Simulation summary

Calculations on the O atom (of those within 4 Å) whose 1s level changes most at an O vacancy (charge 0) in amorphous In-Ga-Zn-O (In:Ga:Zn = 1:4:1) with HSE06 on r²SCAN geometries (remark: such values missed their lab check; a learned potential made the glass; some sites may ionize in a larger cell; some sites include a lasting rearrangement of the glass) yield a ¹⁷O NQCC magnitude abs(C_Q), averaged over the 3 sites where it is bonded to 1 In, 1 Ga and 1 Zn of 5.30 MHz.
Calculations on V migration by the vacancy mechanism in NbB2 (P6/mmm) (on Nb's site, paired with a vacancy of Nb) with PBEsol on r²SCAN geometries (remark: the same calculation in r2SCAN missed its lab check) yield an activation energy of diffusion at a fixed vacancy concentration of 5.88 eV.
With CCSD(T)//ωB97X-D3(BJ), we obtain for the gas-phase dissociative ionization e⁻ + InCl3(NCMe) → InCl2(NCMe) + Cl⁺ + 2 e⁻ (NCMe: acetonitrile) (remark: not checked against measurements) a thermodynamic threshold energy at 0 K of 16.90 eV.
With HSE06 (partly with r²SCAN force constants) + T-matrix and Boltzmann transport, we obtain for an Au interstitial ($\mathrm{Au_{i}}$) in wurtzite aluminum nitride (q = +1, defect density 1×10²⁰ cm⁻³, without phonon-carrier scattering) (remark: the same calculation in r2SCAN missed its lab check on dopants that give free carriers; the defect's scattering is probably a little low; rough, as an atom is too loosely held to be harmonic) a mode-averaged phonon-defect scattering rate at ν = 2 THz of 21 ns⁻¹, a mode-averaged phonon-defect scattering rate at ν = 3 THz of 140 ns⁻¹, a mode-averaged phonon-defect scattering rate at ν = 4 THz of 170 ns⁻¹, a mode-averaged phonon-defect scattering rate at ν = 6 THz of 130 ns⁻¹, a mode-averaged phonon-defect scattering rate at ν = 8 THz of 160 ns⁻¹ and a mode-averaged phonon-defect scattering rate at ν = 12 THz of 210 ns⁻¹.